Formula	Symmetry	System	Functional	Remark	ΔHf [eV per atom]
Mn3Al9Si	P63/mmc, hexagonal	-	MS0	-	-0.24
Ti3Mo	Fm-3m, cubic	-	DFT (PBEsol)	-	0.00
UPtIn	P-62m, hexagonal	-	MACE-MPA-0 (machine-learned potential)	-	-0.45
Pb8Se3S5	P2/m	-	DFT-LDA	doubtful: it includes the strain energy of another functional's geometry	-0.55
Rh6Al6SiGe2	R-3, rhombohedral	-	DFT (r2SCAN)	-	-0.77
LaAgCu	C2/m, monoclinic	-	DFT (PBEsol)	-	-0.21
VSn2Se6	R-3, rhombohedral	-	DFT-LDA	not the ground state; doubtful: it includes the strain energy of another functional's geometry	-0.40
Ba2UMnO6	Fm-3m, cubic	-	SOGGA	-	-2.81
NbV2Ga2	C2/m, monoclinic	-	r²SCAN-L	doubtful: it includes the strain energy of another functional's geometry	-0.20
Ba2Pt4InSn	P-3m1, trigonal	-	r²SCAN+SOC	-	-0.74
Au6Ag2In	C2/m, monoclinic	-	DFT (r2SCAN)	-	-0.09
LaFeAl4	Pmma, orthorhombic	-	AM05	doubtful: it includes the strain energy of another functional's geometry	-0.41
LaN2	I4/mmm	-	vdW-DF-cx	-	-1.25
NbWPd2Si2	P21/m, monoclinic	-	hybrid DFT (HSE06)	doubtful: it includes the strain energy of another functional's geometry	-0.56
ordered Mg0.8Zn0.2Y	P4/mmm, tetragonal	-	DFT (PBEsol)	-	-0.15
Ag4CuAl3	P2/m, monoclinic	-	hybrid DFT (HSE06)	doubtful: it includes the strain energy of another functional's geometry	-0.03
CaTaIr	P4/nmm	-	optPBE-vdW	doubtful: it includes the strain energy of another functional's geometry	-0.48
MoVSe4	Pm, monoclinic	2D form, 1 layer	r²SCAN+D3(BJ)	-	-0.65
In2Se3S2	Cm, monoclinic	-	SevenNet-l3i5+D3(BJ) (machine-learned potential)	-	-0.29
TiSe2	P63/mmc, hexagonal	2D form, 1 layer	HSE06+D3(BJ)	doubtful: it includes the strain energy of another functional's geometry	-1.11
ordered Fe6GaSi0.5Ge0.5	I4/mmm, tetragonal	-	MACE-MPA-0 (machine-learned potential)	-	-0.15
Li5SbO5	C2/m, monoclinic	-	DFT (PBEsol)	-	-1.97
ordered Sc2Te1.75Se1.25	P1, triclinic	-	LAK	doubtful: it includes the strain energy of another functional's geometry	-1.49
Rb2AgPS4	P-1, triclinic	-	DFT (PBEsol)	-	-0.78
TiSnS3Se	P3m1, trigonal	-	PET-OMat-S+D3(BJ) (machine-learned potential)	-	-0.88
Ga3Al2BAs6	Cm, monoclinic	-	SOGGA11	-	-0.25
ordered Cd0.75Mg0.125Zn0.125S	Pm, monoclinic	-	PET-OMat-S (machine-learned potential)	-	-0.75
PbTa2V2O11	R-3m, rhombohedral	-	hybrid DFT (HSE06)	-	-2.57
Y2ScGa3O9	P63, hexagonal	-	DFT (r2SCAN)	-	-3.03
Fe6Pt5Ni	Immm	-	DFT (r2SCAN)	-	-0.30
MgLaY	I4mm, tetragonal	-	hybrid DFT (HSE06)	doubtful: it includes the strain energy of another functional's geometry	-0.08
Pd3MnS4	P42/m, tetragonal	-	BEEF-vdW	doubtful: it includes the strain energy of another functional's geometry	-0.41